Simulation summary

formula  space group  system  theory  remark  theoretical E_gap [eV]
orthorhombic YCo4Sn  Cmmm, orthorhombic  -  HSE06  -  0.0
tetragonal B2PAs  P-4m2, tetragonal  -  HSE06  -  1.8
trigonal CdP2O6  P-31m, trigonal  -  HSE06  -  6.2
tetragonal AgCuSc2Se4  I-42m, tetragonal  -  HISS+SOC  -  2.7
trigonal Cd2ZnSeTe2  P3m1, trigonal  -  r²SCAN  -  0.9
orthorhombic SrCuNiZn2  Cmcm, orthorhombic  lattice fixed to that of SrNiAuZn2  PBEsol  -  0.0
monoclinic BaCaMg2  C2/m, monoclinic  -  TM  -  0.0
K2AgSb  Cmcm  -2.25% uniaxial strain along [100]  WC  -  1.1
monoclinic BeZn3Te2S2  C2, monoclinic  -  HSE06  -  3.0
tetragonal In2Al2PAs3  P-4m2, tetragonal  -  HSE12  -  2.0
orthorhombic MgVO3  Cmcm, orthorhombic  biaxial ε_∥ = +0.8%, (100) plane  PBEsol+DMFT  -  1.1
InAl2P3  P3m1  at 2 GPa  PBEsol  -  1.1
trigonal PbHgSeTe  P3m1, trigonal  lattice fixed to that of CdHgSeTe  r²SCAN  doubtful: the gap is so narrow that the bands may be crossed or inverted  0.1
rhombohedral Cd2SSe  R3m, rhombohedral  biaxial ε_∥ = -1.5%, (0001) plane  PBEsol+D3(BJ)  -  0.7
tetragonal MoRh2Zn  P4/mmm, tetragonal  -  HSE12+SOC  -  0.0
tetragonal TaTiSi  I4/mmm, tetragonal  -  rev-vdW-DF2  -  0.0